DFT results

HSE06 run on YbKCs2F6 in Fm-3m finished: calculated smallest direct band-gap energy E_g,dir = 6.82 eV
r2SCAN run on zincblende MnSe in F-43m finished: net magnetic moment μ = 0.0 μ_B/atom
HSE06 run on Cs6In2Pb3Sn4 in P1 finished: calculated smallest direct band-gap energy E_g,dir = 1.28 eV
r2SCAN+U run on TcCrSbO6 in P42nm finished: cell volume per atom = 11 Å3/atom
r2SCAN run on tetragonal Mn2LiO4 finished: density = 4.35 g/cm³, energy relative to competing phases = 18 meV per atom, cohesive energy = 4.91 eV atom⁻¹, DOS at E_F = 0.43 per eV per atom [observed: Mn2LiO4 (Fd-3m): density 4.31 g/cm³]
r2SCAN run on ZnPt2Mo in P4/mmm, spin polarization neglected finished: shear modulus G = 105 GPa, elastic modulus = 275 GPa
r2SCAN run on Cs2Mn2PN in P4mm finished: cell volume per atom = 30 Å3/atom
r2SCAN run on K2Rb4Kr3Te3 in I4/mmm finished: net magnetic moment μ = 0.0 μ_B/atom